- MgHg7Te8 (No. 160): r2SCAN+rVV10 shear modulus G 13 GPa, tensile modulus 36 GPa
- NdCr2Fe2Al8 (No. 69): DFT-r2SCAN shear modulus G 80 GPa, tensile modulus 190 GPa
- antifluorite K2ReCl6 (Fm-3m): r2SCAN+rVV10 shear modulus G 11 GPa, tensile modulus 28 GPa
- FeCoAl2 (No. 123): DFT-r2SCAN shear modulus G 107 GPa, tensile modulus 260 GPa
- FeCoSi2 (No. 4): DFT-r2SCAN shear modulus G 145 GPa, tensile modulus 361 GPa
- CaFe4V2O12 (R3m): r2SCAN+U shear modulus G 46 GPa, tensile modulus 124 GPa
- Mn22GaB6 (No. 216): DFT-r2SCAN shear modulus G 96 GPa, tensile modulus 223 GPa
- VPd5Se (No. 123): DFT-r2SCAN shear modulus G 49 GPa, tensile modulus 132 GPa
- Ag3NiPd6Se8 (No. 1): DFT-r2SCAN shear modulus G 23 GPa, tensile modulus 61 GPa
- HfNb3TeS (P4mm): DFT-r2SCAN shear modulus G 55 GPa, tensile modulus 137 GPa
- CsZn4Fe5S12 (No. 1): DFT-r2SCAN shear modulus G 21 GPa, tensile modulus 54 GPa
- TaNb3Be4B4 (No. 187): DFT-r2SCAN shear modulus G 225 GPa, tensile modulus 514 GPa
- AlPO4 (No. 4): DFT-r2SCAN shear modulus G 33 GPa, tensile modulus 60 GPa [measured: AlPO4 (berlinite, P3121): shear modulus = 33 GPa (298 K, isotropic average, constant electric field)]
- defect chalcopyrite ZnAl2Se4: DFT-r2SCAN shear modulus G 28 GPa, tensile modulus 69 GPa
- K3Ti2NH3OF15 (No. 1): DFT-r2SCAN shear modulus G 6 GPa, tensile modulus 16 GPa
- β-SrCN2: DFT-r2SCAN shear modulus G 13 GPa, tensile modulus 36 GPa
- Li6Sb2O7 (P1): DFT-r2SCAN shear modulus G 41 GPa, tensile modulus 102 GPa
- MgAlNbWN4 (No. 156): DFT-r2SCAN shear modulus G 182 GPa, tensile modulus 449 GPa
- Na2RuO4 (No. 70): DFT-r2SCAN shear modulus G 16 GPa, tensile modulus 43 GPa
- NASICON-type LiTi2(PO4)3: DFT-r2SCAN shear modulus G 62 GPa, tensile modulus 154 GPa
- Gd2Si2O7 (No. 14): DFT-r2SCAN shear modulus G 54 GPa, tensile modulus 139 GPa
- MgHfF6 (Fm-3m): DFT-r2SCAN shear modulus G 41 GPa, tensile modulus 105 GPa
- Ti2W3B6 (I41md): DFT-r2SCAN shear modulus G 234 GPa, tensile modulus 562 GPa
- CaFe2O4-type NaRu2O4: DFT-r2SCAN shear modulus G 70 GPa, tensile modulus 186 GPa